formula; case; functional; remark; C_Q (e²qQ/h) of ¹⁷O [MHz]; asymmetry parameter η of the electric field gradient tensor
InGaZnO4 quenched into the amorphous state at 270 K ps⁻¹; O atom (bonded to 1 In and 3 Zn at 1.92 to 2.23 Å), pristine structure from quench run 4; r²SCAN; "such values missed their lab check; a learned potential made the glass"; -2.19; 0.06